Computed values

| formula | symmetry | case | functional | remark | result |
|---|---|---|---|---|---|
| SiO2 | #92 | low-cristobalite structure, pulled along [001], all other stress components zero | r2SCAN meta-GGA | past the first instability in r2SCAN | volume strain εV in tension at ε = 16.2% 20.6 %; volume strain εV in tension at ε = 17.5% 20.8 %; volume strain εV in tension at ε = 20% 21.1 %; volume strain εV in tension at ε = 22.5% 21.4 %; volume strain εV in tension at ε = 25% 21.9 %; volume strain εV in tension at ε = 27.5% 22.3 % |
| Cu | #225 | ordered alloy with Si on 1 of 16 Cu sites, neutral Cu15Si cell with Im-3m symmetry, [110] tension, lateral contraction and shears free to relax | r2SCAN meta-GGA | - | volume strain εV in tension at ε = 1% 0.3 %; volume strain εV in tension at ε = 2.5% 0.7 %; volume strain εV in tension at ε = 5% 1.2 %; volume strain εV in tension at ε = 6.2% 1.3 %; volume strain εV in tension at ε = 6.9% 1.4 %; volume strain εV in tension at ε = 7.5% 1.4 % |
| ZrN | Fm-3m | in hydrostatic tension | r2SCAN meta-GGA | - | volumetric strain at 0.8% mean normal strain 2.4 %; volumetric strain at 2% mean normal strain 6.1 %; volumetric strain at 4% mean normal strain 12.5 %; volumetric strain at 6% mean normal strain 19.1 % |
| Ru | #194 | ordered alloy with Ta on 1 of 16 Ru sites, neutral Ru15Ta supercell, space group P-6m2, uniaxial tension along [0001], all other stress components relaxed | r2SCAN meta-GGA | run without spin, though a magnetic state lies lower at the highest stress | volume strain εV in tension at ε = 1% 0.5 %; volume strain εV in tension at ε = 2.5% 1.4 %; volume strain εV in tension at ε = 5% 2.9 %; volume strain εV in tension at ε = 7.5% 4.5 %; volume strain εV in tension at ε = 8.8% 5.3 %; volume strain εV in tension at ε = 10% 6.0 % |
| Ga2O3 | #167 | corundum structure, uniaxial tension along [10-10], all other stress components relaxed | r2SCAN meta-GGA | - | volume strain εV in tension at ε = 1% 0.4 %; volume strain εV in tension at ε = 2.5% 1.0 %; volume strain εV in tension at ε = 5% 2.0 %; volume strain εV in tension at ε = 7.5% 3.0 %; volume strain εV in tension at ε = 8.8% 3.6 %; volume strain εV in tension at ε = 10% 4.2 % |
| CuPd | Pm-3m | in tension along [100], other stresses relaxed | r2SCAN meta-GGA | past the first instability in r2SCAN | volume strain εV in tension at ε = 3.1% 0.3 %; volume strain εV in tension at ε = 3.8% 0.3 %; volume strain εV in tension at ε = 4.4% 0.4 %; volume strain εV in tension at ε = 5% 0.4 %; volume strain εV in tension at ε = 5.6% 0.4 %; volume strain εV in tension at ε = 6.2% 0.5 % |
| CdS | #186 | wurtzite phase, under uniaxial tensile stress in the [0001] direction | r2SCAN meta-GGA | - | volume strain εV in tension at ε = 15% 6.9 %; volume strain εV in tension at ε = 16.9% 8.6 %; volume strain εV in tension at ε = 17.5% 9.3 %; volume strain εV in tension at ε = 18.1% 10.1 %; volume strain εV in tension at ε = 18.8% 11.0 %; volume strain εV in tension at ε = 20% 13.3 % |